{"formula": "InGaZnO4 quenched into the amorphous state at 270 K ps⁻¹", "case": "O atom (bonded to 2 In and 1 Ga; 3.09 Å from the defect) at an O vacancy holding two H (charge +2; as one H on metal and a hydroxyl; the missing O was bonded to 2 In, 1 Ga and 1 Zn; nearest metals Ga at 1.7 Å, Zn at 2.2 Å, In at 2.3 Å, In at 2.3 Å and In at 3.7 Å)", "xc": "r²SCAN", "remark": "such values missed their lab check; a learned potential made the glass", "¹⁷O quadrupolar coupling constant C_Q [MHz]": 4.30, "EFG asymmetry parameter η": 0.60}